{"formula": "amorphous SiO2 with 4.1 OH per nm²", "case": "reaction O-H* + Ru(EtCp)2 → O-Ru(EtCp)* + EtCpH (Ru(EtCp)2 = bis(ethylcyclopentadienyl)ruthenium) at a full inhibitor layer of butylphosphonic acid (bound by BuPO3H2 + OH* → PC4H10O3* + H2O; 3.4 per nm²), 1.45 nm² cell, gas at 10 Pa", "xc": "transition-state theory on ωB97M-V//r2SCAN+rVV10", "remark": "not checked against measurements; from a constrained structure, not a true saddle; one patch of a glass that a learned potential made; the final products' energy is unknown; the slab has a lower form; with estimated vibrations", "log10 of the net rate per site in s⁻¹ at 150 °C, ignoring competing reactions": -86.8, "log10 of the net rate per site in s⁻¹ at 250 °C, ignoring competing reactions": -70.8, "log10 of the net rate per site in s⁻¹ at 350 °C, ignoring competing reactions": -60.0}